formula  symmetry  case  method  remark  result
Pt7Ni4  P-1  +1% biaxial strain in the (010) plane  r2SCAN  -  density of states within about 0.4 eV of the Fermi level 1.032 states/eV per atom; spin polarisation near the Fermi level -48.31 %; largest spin moment on one atom 0.999 μB
orthorhombic HfZrV6Ge4  Amm2, orthorhombic  -  HISS  doubtful: the average over energy may be far from the value at the Fermi level itself, and can even change the other way  density of states within about 0.4 eV of the Fermi level 0.254 states/eV per atom
monoclinic ZrSnPtSe3Te3  Cm, monoclinic  under biaxial strain of +1.6% in the (100) plane  r2SCAN+rVV10  -  density of states within about 0.4 eV of the Fermi level 0.197 states/eV per atom
cubic CuRh2Te4  Fd-3m, cubic  -  PBEsol  -  density of states within about 0.4 eV of the Fermi level 0.386 states/eV per atom
orthorhombic Cu3Co4Ni5  Pmm2, orthorhombic  at 20 gigapascals  AM05  -  density of states within about 0.4 eV of the Fermi level 1.293 states/eV per atom; spin polarisation near the Fermi level -57.50 %; largest spin moment on one atom 1.572 μB
cubic NbWMn2  Fm-3m, cubic  -  EV93  -  density of states within about 0.4 eV of the Fermi level 1.087 states/eV per atom
orthorhombic Ca8Mg5Zn  Cmmm, orthorhombic  -  r2SCAN  -  density of states within about 0.4 eV of the Fermi level 0.733 states/eV per atom
monoclinic SnHg5S3Te3  Cm, monoclinic  -  PBEsol  -  density of states within about 0.4 eV of the Fermi level 0.315 states/eV per atom
trigonal Ta2TiSi3C6  P3m1, trigonal  -  HSE06  doubtful: the average over energy may be far from the value at the Fermi level itself, and can even change the other way  density of states within about 0.4 eV of the Fermi level 0.254 states/eV per atom
TiTa2W8  C2/m  -  PBEsol  -  density of states within about 0.4 eV of the Fermi level 0.533 states/eV per atom; shear modulus (Hill average) 113.1 GPa; Young's modulus (Hill average) 298.8 GPa; Poisson's ratio (Hill average) 0.321; longitudinal speed of sound in a polycrystal 4.905 km/s; transverse speed of sound in a polycrystal 2.518 km/s
hexagonal TiNi3Ge2  P63/mmc, hexagonal  uniaxially strained by -2.4% along [0001], zero transverse strain  LDA  -  density of states within about 0.4 eV of the Fermi level 0.686 states/eV per atom
Ta3WAs4  Cc  -  TM  -  density of states within about 0.4 eV of the Fermi level 0.410 states/eV per atom
monoclinic Pb5Si4C3  Pm, monoclinic  at 2 gigapascals  PBEsol  -  density of states within about 0.4 eV of the Fermi level 0.264 states/eV per atom
tetragonal Zn7CuO8  P4/mmm, tetragonal  -  r2SCAN  -  density of states within about 0.4 eV of the Fermi level 0.071 states/eV per atom; spin polarisation near the Fermi level -80.57 %; largest spin moment on one atom 0.646 μB
cubic HfV  Pm-3m, cubic  moments at tetrahedral angles  LDA  -  density of states within about 0.4 eV of the Fermi level 1.612 states/eV per atom; largest spin moment on one atom 1.284 μB
tetragonal Nb3Si  I-4, tetragonal  -  r2SCAN  -  density of states within about 0.4 eV of the Fermi level 0.754 states/eV per atom
TaSe5  Cmcm  +1% biaxial strain in the (100) plane  optB88-vdW  -  density of states within about 0.4 eV of the Fermi level 0.352 states/eV per atom
Ni4Au3  I4/mmm  spins ferromagnetic  r2SCAN  -  density of states within about 0.4 eV of the Fermi level 0.836 states/eV per atom; spin polarisation near the Fermi level -62.67 %; largest spin moment on one atom 0.752 μB
orthorhombic Ti3VO8  C222, orthorhombic  under biaxial strain of -1.5% in the (100) plane  r2SCAN  doubtful: the cells may be in different spin or electronic states, so their differences needn't come from the stated change  density of states within about 0.4 eV of the Fermi level 0.229 states/eV per atom; spin polarisation near the Fermi level 98.67 %; largest spin moment on one atom 0.948 μB; energy relative to the unstrained cell 10.12 meV/atom
trigonal Al3B5N5As3  P3m1, trigonal  -  SCAN+rVV10  -  density of states within about 0.4 eV of the Fermi level 0.277 states/eV per atom
tetragonal UPt2In  I4/mmm, tetragonal  +3% biaxial strain in (001), no Poisson relaxation  LDA (VWN)  -  density of states within about 0.4 eV of the Fermi level 1.911 states/eV per atom; largest spin moment on one atom 1.511 μB
trigonal W2Ti2S3Te5  P3m1, trigonal  -  HSE12s+SOC  -  density of states within about 0.4 eV of the Fermi level 0.220 states/eV per atom
MgCu2SiS2TeSe  Cc  -  r2SCAN-L  -  density of states within about 0.4 eV of the Fermi level 0.404 states/eV per atom
Co6Al5Ga3  Pm  Pm order with 42% unlike pairs  LDA  -  density of states within about 0.4 eV of the Fermi level 0.702 states/eV per atom